First-principles data

antipolar Pbca-Hf<sub>0.5</sub>Zr<sub>0.5</sub>O<sub>2</sub> with 3.12% of the host cations replaced by magnesium and 1.56% of the oxygen sites left vacant to compensate, in-plane lattice fixed to the polar phase's (001) plane at +3% biaxial strain, most stable orientation of this phase, one Zr<sub>16</sub>Hf<sub>15</sub>MgO<sub>63</sub> special quasirandom structure
functional: HSE06 on r2SCAN+rVV10 geometries
remark: not checked against measurements
E<sub>HOMO</sub> − E<sub>HOMO</sub>(polar Pca2_1 film), anion-aligned: -0.06 eV
anion-aligned conduction band edge, with the polar Pca21 film's conduction band edge as zero: 0.17 eV

La-doped polar orthorhombic ZrO<sub>2</sub> (Pca2₁) with La on 6.25% of cation sites and charge-compensating vacancies on 1.56% of O sites, in-plane lattice fixed to the polar phase's (001) plane at -2% biaxial strain, most stable orientation of this phase, one Zr<sub>30</sub>La<sub>2</sub>O<sub>63</sub> special quasirandom structure
functional: HSE06 on r2SCAN+rVV10 geometries
remark: not checked against measurements
E<sub>HOMO</sub> − E<sub>HOMO</sub>(polar Pca2_1 film), anion-aligned: -0.06 eV
anion-aligned conduction band edge, with the polar Pca21 film's conduction band edge as zero: -0.07 eV

HfO<sub>2</sub>:La (6.25 cat%) in the monoclinic P21/c phase with compensating V_O on 1.56% of sites, in-plane lattice fixed to the polar phase's (001) plane at -3% biaxial strain, most stable orientation of this phase, one Hf<sub>30</sub>La<sub>2</sub>O<sub>63</sub> special quasirandom structure
functional: HSE06 on r2SCAN+rVV10 geometries
remark: not checked against measurements
E<sub>HOMO</sub> − E<sub>HOMO</sub>(polar Pca2_1 film), anion-aligned: -0.04 eV
anion-aligned conduction band edge, with the polar Pca21 film's conduction band edge as zero: -0.09 eV

Sn-doped t-Hf<sub>0.5</sub>Zr<sub>0.5</sub>O<sub>2</sub> (P42/nmc, 6.25% Sn on cation sites), in-plane lattice fixed to the polar phase's (111) plane at +2% biaxial strain, most stable orientation of this phase, one Hf<sub>15</sub>Zr<sub>15</sub>Sn<sub>2</sub>O<sub>64</sub> special quasirandom structure
functional: HSE06 on r2SCAN+rVV10 geometries
remark: not checked against measurements; the tetragonal cell is distorted, and is tetragonal only on average
E<sub>HOMO</sub> − E<sub>HOMO</sub>(polar Pca2_1 film), anion-aligned: -0.06 eV
anion-aligned conduction band edge, with the polar Pca21 film's conduction band edge as zero: 0.16 eV

non-polar orthorhombic (Pbcn) HfO2 with Be on 3.12% of the cation sites and compensating vacancies on 1.56% of the O sites, clamped to the polar phase's (001) plane at -2% biaxial strain, in its own lowest orientation, one quasi-random Hf31BeO63 cell
functional: HSE06 on r2SCAN+rVV10 geometries
remark: not checked against measurements
E<sub>HOMO</sub> − E<sub>HOMO</sub>(polar Pca2_1 film), anion-aligned: -0.20 eV
anion-aligned conduction band edge, with the polar Pca21 film's conduction band edge as zero: 0.07 eV

Sr-doped polar orthorhombic Hf<sub>0.5</sub>Zr<sub>0.5</sub>O<sub>2</sub> (Pca2₁) with Sr on 6.25% of cation sites and charge-compensating vacancies on 3.12% of O sites, in-plane lattice fixed to the polar phase's (001) plane at -2% biaxial strain, most stable orientation of this phase, one Hf<sub>15</sub>Zr<sub>15</sub>Sr<sub>2</sub>O<sub>62</sub> special quasirandom structure
functional: HSE06 on r2SCAN+rVV10 geometries
remark: not checked against measurements
E<sub>HOMO</sub> − E<sub>HOMO</sub>(polar Pca2_1 film), anion-aligned: -0.04 eV
anion-aligned conduction band edge, with the polar Pca21 film's conduction band edge as zero: -0.08 eV

Ce-doped t-HfO<sub>2</sub> (P42/nmc, 12.5% Ce on cation sites), in-plane lattice fixed to the polar phase's (001) plane at +2% biaxial strain, most stable orientation of this phase, one Hf<sub>28</sub>Ce<sub>4</sub>O<sub>64</sub> special quasirandom structure
functional: HSE06 on r2SCAN+rVV10 geometries
remark: not checked against measurements; the tetragonal cell is distorted, and is tetragonal only on average
E<sub>HOMO</sub> − E<sub>HOMO</sub>(polar Pca2_1 film), anion-aligned: -0.07 eV
anion-aligned conduction band edge, with the polar Pca21 film's conduction band edge as zero: 0.16 eV

HfO<sub>2</sub>:Lu (6.25 cat%) in the monoclinic P21/c phase with compensating V_O on 1.56% of sites, in-plane lattice fixed to the polar phase's (001) plane at 0% biaxial strain, most stable orientation of this phase, one Hf<sub>30</sub>Lu<sub>2</sub>O<sub>63</sub> special quasirandom structure
functional: HSE06 on r2SCAN+rVV10 geometries
remark: not checked against measurements
E<sub>HOMO</sub> − E<sub>HOMO</sub>(polar Pca2_1 film), anion-aligned: -0.07 eV
anion-aligned conduction band edge, with the polar Pca21 film's conduction band edge as zero: 0.18 eV

antipolar Pbca-HfO<sub>2</sub> with 12.5% of the host cations replaced by lanthanum and 3.12% of the oxygen sites left vacant to compensate, in-plane lattice fixed to the polar phase's (111) plane at 0% biaxial strain, most stable orientation of this phase, one Hf<sub>28</sub>La<sub>4</sub>O<sub>62</sub> special quasirandom structure
functional: HSE06 on r2SCAN+rVV10 geometries
remark: not checked against measurements
E<sub>HOMO</sub> − E<sub>HOMO</sub>(polar Pca2_1 film), anion-aligned: -0.16 eV
anion-aligned conduction band edge, with the polar Pca21 film's conduction band edge as zero: -0.32 eV

Ce-doped t-ZrO<sub>2</sub> (P42/nmc, 12.5% Ce on cation sites), in-plane lattice fixed to the polar phase's (111) plane at -2% biaxial strain, most stable orientation of this phase, one Zr<sub>28</sub>Ce<sub>4</sub>O<sub>64</sub> special quasirandom structure
functional: HSE06 on r2SCAN+rVV10 geometries
remark: not checked against measurements
E<sub>HOMO</sub> − E<sub>HOMO</sub>(polar Pca2_1 film), anion-aligned: -0.19 eV
anion-aligned conduction band edge, with the polar Pca21 film's conduction band edge as zero: 0.03 eV

Hf<sub>0.5</sub>Zr<sub>0.5</sub>O<sub>2</sub>:Ca (6.25 cat%) in the monoclinic P21/c phase with compensating V_O on 3.12% of sites, in-plane lattice fixed to the polar phase's (111) plane at 0% biaxial strain, most stable orientation of this phase, one Hf<sub>15</sub>Zr<sub>15</sub>Ca<sub>2</sub>O<sub>62</sub> special quasirandom structure
functional: HSE06 on r2SCAN+rVV10 geometries
remark: not checked against measurements; the monoclinic phase is strongly distorted
E<sub>HOMO</sub> − E<sub>HOMO</sub>(polar Pca2_1 film), anion-aligned: -0.05 eV
anion-aligned conduction band edge, with the polar Pca21 film's conduction band edge as zero: 0.11 eV